Simulation summary

DFT (PBEsol) gives HgGaAlTe$_{4}$ [I$\bar{4}$] a formation energy from the elements of -0.30 eV/atom. DFT (PBEsol) gives NiCu$_{2}$Zn$_{3}$ [P4/mmm] a formation energy from the elements of -0.15 eV/atom. r2SCAN+D3(BJ)-ATM gives CaFe2O4-type strontium yttrium oxide (remark: doubtful: it includes the strain energy of another functional's geometry) a formation energy from the elements of -3.69 eV/atom. DFT (PBEsol) gives VPtGa [F$\bar{4}$3m] a formation energy from the elements of -0.43 eV/atom. BEEF-vdW gives Ba$_{2}$SrO$_{3}$ [Immm] a formation energy from the elements of -2.72 eV/atom. optB88-vdW predicts that TaV$_{3}$In$_{2}$C$_{2}$ [P3m1] has a formation energy from the elements of -0.39 eV/atom. SCAN gives Mg2Cd3O5 [I4/mmm] (remark: doubtful: it includes the strain energy of another functional's geometry) a formation energy from the elements of -1.86 eV/atom. DFT-LDA predicts that HfPt$_{6}$Ga [P4/mmm] (remark: doubtful: it includes the strain energy of another functional's geometry) has a formation energy from the elements of -0.78 eV/atom.